DFT results

| Crystal | System | Theory | Remark | Shortest Cl-Ta distance from the solute [Å] | Shortest Cl-Ru distance from the solute [Å] | Shortest Cl-Al distance from the solute [Å] | Bader charge of the Cl solute [e] | Voronoi volume of the Cl solute [Å³] |
|---|---|---|---|---|---|---|---|---|
| Cl substituting for Ru at the coincidence interface of RuAl(110) with Ta-terminated WC-type TaN(0001) | most stable site, one solute atom per 1.51 nm², matched at 6:10 surface cells, rotated by 24.7°, TaN strained by 1.6% and -0.5% | DFT-r2SCAN | an idealized interface, with no sites tried inside the TaN | 2.41 | 2.44 | 2.47 | -0.96 | 15.6 |